[r²SCAN+rVV10] tetragonal (P42/nmc) HfO₂ co-doped with 6.25 at.% Gd and 6.25 at.% Nb (cation basis), cell and ions relaxed to zero stress, single Hf₂₈Gd₂Nb₂O₆₄ SQS cell (remark: the tetragonal cell is distorted, and is tetragonal only on average): ECN of Gd = 7.7, average bond length lav of Gd = 2.334 Å, ECN of Hf = 6.6, average bond length lav of Hf = 2.135 Å, ECN of Nb = 4.5, average bond length lav of Nb = 1.924 Å
[r²SCAN+rVV10] (Gd,Ta)-codoped Hf₀.₅Zr₀.₅O₂ in the non-polar Pbcn phase, with Gd on 6.25% and Ta on 6.25% of cation sites, cell and ions relaxed to zero stress, single Hf₁₄Zr₁₄Gd₂Ta₂O₆₄ SQS cell: ECN of Gd = 5.9, average bond length lav of Gd = 2.266 Å, ECN of Hf = 5.7, average bond length lav of Hf = 2.080 Å, ECN of Zr = 5.7, average bond length lav of Zr = 2.095 Å
[r²SCAN+rVV10] polar orthorhombic (Pca21) Hf0.5Zr0.5O2 with Gd on 6.25% of the cation sites and compensating vacancies on 1.56% of the O sites, clamped to the polar phase's (111) plane at +2% biaxial strain, in its own lowest orientation, one quasi-random Hf15Zr15Gd2O63 cell: ECN of Gd = 6.4, average bond length lav of Gd = 2.312 Å, ECN of Hf = 6.6, average bond length lav of Hf = 2.141 Å, ECN of Zr = 6.5, average bond length lav of Zr = 2.149 Å
[r²SCAN+rVV10] antipolar orthorhombic ZrO₂ (space group Pbca) in which gadolinium and germanium substitute for 6.25% and 3.12% of the cations, respectively, and 1.56% of the oxygen sites are left empty to compensate, cell and ions relaxed to zero stress, single Zr₂₉Gd₂GeO₆₃ SQS cell: ECN of Gd = 6.8, average bond length lav of Gd = 2.302 Å, ECN of Zr = 6.6, average bond length lav of Zr = 2.143 Å, ECN of Ge = 5.7, average bond length lav of Ge = 1.921 Å
[r²SCAN+rVV10] Gd-doped, O-deficient tetragonal HfO₂ (P42/nmc) with Gd on 6.25% of cation sites and compensating vacancies on 1.56% of O sites, epitaxial constraint: polar phase (001), biaxial strain -3%, orientation of lowest energy for this phase, 1 SQS, Hf₃₀Gd₂O₆₃: ECN of Gd = 7.7, average bond length lav of Gd = 2.320 Å, ECN of Hf = 6.7, average bond length lav of Hf = 2.123 Å, ECN of O = 3.4, average bond length lav of O = 2.133 Å
[r²SCAN+rVV10] Gd-doped, O-deficient tetragonal Hf₀.₂₅Zr₀.₇₅O₂ (P42/nmc) with Gd on 12.5% of cation sites and compensating vacancies on 3.12% of O sites, cell and ions relaxed to zero stress, single Zr₂₁Hf₇Gd₄O₆₂ SQS cell (remark: the tetragonal cell is distorted, and is tetragonal only on average): ECN of Gd = 7.8, average bond length lav of Gd = 2.362 Å, ECN of Zr = 6.7, average bond length lav of Zr = 2.153 Å, ECN of Hf = 6.6, average bond length lav of Hf = 2.133 Å
[r²SCAN+rVV10] Hf₀.₅Zr₀.₅O₂ + 6.25 at.% Gd (cation basis), orthorhombic Pbca, antipolar, with 1.56% of O sites empty to balance the dopant charge, cell and ions relaxed to zero stress, single Hf₁₅Zr₁₅Gd₂O₆₃ SQS cell: ECN of Gd = 6.4, average bond length lav of Gd = 2.291 Å, ECN of Hf = 6.8, average bond length lav of Hf = 2.133 Å, ECN of Zr = 6.7, average bond length lav of Zr = 2.146 Å
[r²SCAN+rVV10] tetragonal P42/nmc Hf₀.₅Zr₀.₅O₂ with Gd substituting 6.25% of the cation sites and F substituting 3.12% of the anion sites, cell and ions relaxed to zero stress, single Hf₁₅Zr₁₅Gd₂O₆₂F₂ SQS cell: ECN of Gd = 7.6, average bond length lav of Gd = 2.329 Å, ECN of Hf = 6.4, average bond length lav of Hf = 2.129 Å, ECN of Zr = 6.8, average bond length lav of Zr = 2.158 Å